Simulation summary

We ran r²SCAN on cubic LiMgHgCd in #216 and found that its width of the spectral range with hyperbolic behavior is 0.00 eV, its C* value in CIELAB colour space is 8, its CIELAB lightness is 88, its colour coordinate a* is -6, its b* color value (+ yellow, − blue) is -5 and its smallest principal value of ħω_p is 7.23 eV.
When tetragonal PdP2 in #122 is calculated with PBEsol, at 300 K with vibrations, the PBEsol volume at 300 K including vibrational effects is 16.46 Å3/atom.